IrO(NO$_3$)$_2$ in P1
functional: r2SCAN+rVV10
interchain binding energy: 125 meV/Å